{"compound": "orthorhombic NbNiRh(010)", "space_group": "Amm2", "system": "5.4 Å film", "method": "PBEsol", "density of states within about 0.2 eV of the Fermi energy [states/eV per atom]": 1.062}
{"compound": "tetragonal GeLaMn₂Si(100)", "space_group": "I4mm", "system": "6.0 Å film", "method": "PBEsol", "density of states within about 0.2 eV of the Fermi energy [states/eV per atom]": 0.836, "spin polarization around the Fermi energy [%]": -17.55, "maximum local spin moment [μB]": 2.609}
{"compound": "tetragonal Pd₃TiZn₂(110)", "space_group": "P4/mmm", "system": "8.1 Å film", "method": "r²SCAN+D3(BJ)-ATM", "density of states within about 0.2 eV of the Fermi energy [states/eV per atom]": 0.548, "spin polarization around the Fermi energy [%]": 10.05, "maximum local spin moment [μB]": 1.033}
{"compound": "AuPdSb₂Sn₆", "system": "slab model of the (100) surface, about 12 Å thick (on the ordered crystal's own axes), with Bi for the outermost Sn", "method": "LDA", "density of states within about 0.2 eV of the Fermi energy [states/eV per atom]": 0.504}
{"compound": "trigonal AgCu₂In₂Ni(112̄0)", "space_group": "P3m1", "system": "8.8 Å film", "method": "r2SCAN", "density of states within about 0.2 eV of the Fermi energy [states/eV per atom]": 0.416}
{"compound": "CuZn2Al", "space_group": "I4/mmm", "system": "(100) surface, 5.6 Å film", "method": "HSE06", "remark": "doubtful", "density of states within about 0.2 eV of the Fermi energy [states/eV per atom]": 0.291}
{"compound": "tetragonal FeGaZr₄(110)", "space_group": "P4/mcc", "system": "9.1 Å film", "method": "HSE06", "density of states within about 0.2 eV of the Fermi energy [states/eV per atom]": 0.585}
{"compound": "Heusler ScPd2Sn", "space_group": "Fm-3m", "system": "(110) surface, 11.5 Å film", "method": "optB88-vdW", "density of states within about 0.2 eV of the Fermi energy [states/eV per atom]": 0.488}
{"compound": "rhombohedral BaGaPd₂(112̄0)", "space_group": "R3̄m", "system": "8.8 Å film", "method": "r²SCAN+SOC", "remark": "doubtful", "density of states within about 0.2 eV of the Fermi energy [states/eV per atom]": 0.511}
{"compound": "hexagonal tantalum disilicide(112̄0)", "system": "7.9 Å film", "method": "PBEsol", "density of states within about 0.2 eV of the Fermi energy [states/eV per atom]": 0.515}
{"compound": "tetragonal Cu₄Ni₄Pt", "space_group": "I4/mmm", "method": "PBEsol+SOC", "density of states within about 0.2 eV of the Fermi energy [states/eV per atom]": 1.085}
{"compound": "hexagonal CoGa₃Sc₃Sn₂(101̄0)", "space_group": "P6̄2m", "system": "18.0 Å film", "method": "r2SCAN", "density of states within about 0.2 eV of the Fermi energy [states/eV per atom]": 0.329}